Relaxed structures from a DFT study of the aqueous cleavage of the Si-Sb bond of Si(OH)3-SbH2 (a cluster model of antimony-doped silicon) by HF2⁻; 3 further explicit waters

They can include metastable forms and fragments. Learned potentials proposed many of the starting structures.

The reactants' complex (2 F, 12 H, 6 O, 1 Sb and 1 Si atoms, charge -1, singlet), relaxed in B3LYP-D4 in a continuum of water:
22
pbc="F F F"
O 0.338 -0.871 -0.873
Si -0.04 0.656 -1.408
O 0.749 1.753 -0.474
O -1.67 0.82 -1.327
Sb 0.618 1.102 -3.868
F -2.603 1.419 1.008
F 1.146 1.026 1.975
O -1.138 0.168 2.385
O 2.373 -1.011 0.876
O -1.148 -2.12 1.056
H 1.177 -0.968 -0.343
H 0.911 1.527 0.488
H -2.07 1.05 -0.437
H -0.12 -0.369 -4.366
H 2.13 0.315 -3.64
H -1.831 0.779 1.762
H -0.18 0.529 2.248
H -1.155 -0.746 1.964
H 3.248 -0.73 0.57
H 2.008 -0.235 1.38
H -0.699 -1.745 0.259
H -2.043 -2.35 0.764

The products' complex (2 F, 12 H, 6 O, 1 Sb and 1 Si atoms, charge -1, singlet), relaxed in B3LYP-D4 in a continuum of water:
22
pbc="F F F"
O 0.284 0.009 -1.337
Si -0.03 1.43 -0.631
O 0.029 1.358 0.991
O -1.399 2.148 -1.13
Sb 3.81 -0.562 -0.386
F 1.112 2.452 -1.146
F -0.209 -2.072 -0.02
O -2.63 -1.449 0.688
O -3.577 0.66 -0.727
O 0.849 -0.95 2.064
H 0.095 -0.853 -0.835
H 0.403 0.543 1.43
H -2.243 1.628 -1.004
H 5.486 -0.225 -0.182
H 3.377 0.843 0.503
H -1.703 -1.71 0.423
H 0.499 -1.492 1.302
H -2.561 -1.19 1.619
H 3.775 0.31 -1.866
H -3.246 -0.132 -0.224
H 1.812 -1.051 2.023
H -3.933 0.303 -1.555

An intermediate (2 F, 12 H, 6 O, 1 Sb and 1 Si atoms, charge -1, singlet), relaxed in B3LYP-D4 in a continuum of water:
22
pbc="F F F"
O 0.784 -1.007 0.221
Si 0.942 0.457 -0.634
O -0.02 -0.132 -1.973
O -0.22 1.644 -0.371
Sb 3.056 0.966 -2.087
F -2.059 0.23 2.61
F 1.884 1.111 0.762
O -2.636 -0.561 -1.489
O 0.486 1.276 3.165
O -1.796 -1.439 0.922
H 1.302 -1.027 1.04
H 0.382 -0.881 -2.436
H -0.008 2.236 0.364
H 2.862 -0.409 -3.105
H 4.128 0.104 -1.056
H -1.685 -0.406 -1.748
H -2.953 -1.256 -2.085
H -1.968 -0.496 1.861
H -0.395 0.916 2.94
H 0.998 1.222 2.334
H -0.833 -1.385 0.684
H -2.252 -1.163 0.081

An intermediate (2 F, 12 H, 6 O, 1 Sb and 1 Si atoms, charge -1, singlet), relaxed in B3LYP-D4 in a continuum of water:
22
pbc="F F F"
O -2.081 1.768 -0.311
Si -1.122 0.922 -1.305
O 0.331 1.59 -1.575
O -1.009 -0.624 -0.796
Sb 1.697 -2.743 -1.738
F -1.894 0.952 -2.717
F -0.816 2.561 1.863
O 0.56 0.691 2.272
O 2.095 0.358 0.054
O -1.139 -1.331 1.876
H -1.677 2.106 0.528
H 1.084 1.252 -1.024
H 1.182 0.577 1.505
H 1.061 -2.368 -3.303
H 0.375 -3.816 -1.44
H -0.153 1.7 2.063
H -0.06 -0.093 2.22
H -2.017 -1.165 2.252
H -0.213 -1.167 -1.069
H -1.23 -1.139 0.914
H 3.053 0.516 0.064
H 1.974 -0.546 -0.334

The reactants' complex (2 F, 12 H, 6 O, 1 Sb and 1 Si atoms, charge -1, singlet), relaxed in B3LYP-D4 in a continuum of water:
22
pbc="F F F"
O -0.491 -0.92 -1.951
Si 0.241 0.099 -0.899
O 0.893 -0.702 0.395
O 1.495 0.722 -1.752
Sb -1.304 1.968 0.029
F -2.723 -2.5 1.187
F -0.716 -1.846 2.061
O 3.093 2.366 -0.316
O 2.843 0.65 1.803
O -2.975 -1.734 -1.349
H -1.417 -1.224 -1.739
H 0.269 -1.143 1.04
H 2.09 1.361 -1.276
H -2.182 2.059 -1.447
H -2.395 0.799 0.657
H -1.745 -2.18 1.616
H 3.08 1.831 0.518
H 2.636 3.192 -0.093
H 3.615 0.073 1.915
H 2.167 0.09 1.351
H -3.547 -0.951 -1.35
H -2.927 -2.011 -0.401
